| crystal | space group | functional | result |
|---|---|---|---|
| Mn$_{2}$LaBaSe$_{5}$ | P4/mmm, tetragonal | r2SCAN+rVV10 | band centre from the Fermi level (filled shells, Mn 3d) -3.11 eV; electrons per atom (filled shells, Se 4p) 4.9; band centre from the Fermi level (filled shells, Se 4p) -2.51 eV |
| RuZr$_{2}$ | I4/mmm, tetragonal | r2SCAN | electrons per atom (filled shells, Zr 4d) 3.0; band centre from the Fermi level (filled shells, Zr 4d) -1.81 eV; electrons per atom (filled shells, Ru 4d) 7.4; band centre from the Fermi level (filled shells, Ru 4d) -2.54 eV |
| Zn$_{2}$RhHf$_{3}$ | P4/mmm, tetragonal | r2SCAN | energy of formation -0.45 eV/atom |
| NpBrClF | R3m, rhombohedral | HSE06 | calculated least direct gap 3.54 eV |
| Sc5Mg3 | Cmmm | r2SCAN | mean Bader basin volume (Sc) 24.6 Å³; mean Bader basin volume (Mg) 22.7 Å³ |
| RbLi3Zn4F12 | Im-3 | r2SCAN | nearest neighbours (Li–F) 1.98 Å; nearest neighbours (Zn–F) 2.04 Å; nearest neighbours (Rb–F) 2.78 Å |
| Mg$_{2}$KRbH$_{6}$ | P4/mmm, tetragonal | r2SCAN | nearest neighbours (Mg–H) 1.98 Å; nearest neighbours (K–H) 2.82 Å; nearest neighbours (Rb–H) 2.86 Å |
| Sn$_{2}$Ir | Fm$\bar{3}$m, cubic | r2SCAN | absorption of a small sphere in water (400 to 700 nm) 20 μm²/μm³; absorption of a small sphere in water (700 to 1350 nm) 6.9 μm²/μm³ |
| Ga$_{2}$Ni$_{21}$B$_{6}$ | Fm$\bar{3}$m, cubic | r2SCAN | net moment 0.07 μB/atom |
| OsFr$_{5}$O$_{6}$ | C2/m, monoclinic | r2SCAN | mean Bader basin volume (Fr) 36.3 Å³; mean Bader basin volume (Os) 9.8 Å³; mean Bader basin volume (O) 15.1 Å³ |
| Ga$_{3}$Lu$_{5}$O | I4/mcm, tetragonal | r2SCAN | absorption of a small sphere in water (400 to 700 nm) 24 μm²/μm³; absorption of a small sphere in water (700 to 1350 nm) 3.5 μm²/μm³ |
| PaY$_{2}$Rb$_{3}$S$_{6}$ | C2/m, monoclinic | r2SCAN+rVV10 | plasma frequency 1.12 eV; rms Fermi velocity 1.52 ×10⁵ m/s; resistivity times mean free path 67.4 ×10⁻¹⁶ Ω m²; lowest plasma frequency 0.60 eV; highest plasma frequency 1.36 eV; resistivity times mean free path along best axis 47.9 ×10⁻¹⁶ Ω m² |
| Sc5AuAl4 | P4/mmm | r2SCAN | reflectance (450 nm) 53 %; reflectance (550 nm) 56 %; reflectance (633 nm) 59 %; reflectance (650 nm) 59 % |
| CuNd2RbSeS3 | #63 | r2SCAN+rVV10 | volume 25.6 Å³/atom |
| HgAs2 | P-3m1 | r2SCAN+rVV10 | bulk over shear modulus 2.27; longitudinal sound speed 2.44 km/s; transverse sound speed 1.29 km/s; mean sound speed 1.44 km/s; Debye temperature 143 K; minimum lattice thermal conductivity 0.31 W/(m K) |
| MgNa$_{2}$F$_{4}$ | Pbam, orthorhombic | r2SCAN + SOC | valence spin splitting 0.00 meV; valence spin splitting coefficient α 0.00 eV Å; conduction spin splitting 0.00 meV; conduction spin splitting coefficient α 0.00 eV Å |